The (1 0 1) face of tetragonal Fe2BaSe4 (space group No. 87) (film 8.6 angstroms in thickness) was studied in DFT (r2SCAN) (remark: not the ground state; doubtful: the gap is so narrow that the bands may be crossed or inverted), where its theoretical E_gap equals 0.09 eV.
Within hybrid DFT (HSE06), a film, in (110) orientation, of Al5Ni2Pt2Rh (≈8-Å-thick layer with the outermost Pt substituted by Ag, indices in the ordered crystal's lattice basis) is found to have a theoretical E_gap of 0.00 eV.
Within HSE03, LaCoGe3 (space group I4mm) is found to have a theoretical E_gap of 0.00 eV. Experimentally, it has a band gap of 0 eV (a metal, no gap).
The (100) surface of NbPt2Pd6 (space group C2/m) (11.1 Å film) was studied in HSE12s, where its theoretical E_gap equals 0.00 eV.